{"compound": "clean Rh(111)", "system": "surface Rh atom (bonded to 9 Rh, and to S of the adsorbate; 0.1 Å above the adsorbate-free surface's top heavy atom) beside intact adsorbed SOCl2, coverage 1.01 per nm²", "method": "PBEsol ΔSCF on r²SCAN+rVV10 geometries", "remark": "at best metastable, as a reacted form is lower", "E_B(Rh 3d5/2) (E_F = 0, calibrated to one experimental line) [eV]": 307.25, "Rh 3d5/2 CLS relative to the substrate component [eV]": 0.04}